NbAgO$_3$ (#161)
functional: r2SCAN
density: 6.73 g/cm³
energy above competing phases: 15 meV/atom
cohesive energy: 5.64 eV/atom
observed: NbAgO3 (phase not stated): density = 6.8 g/cm³ (theoretical (X-ray) density)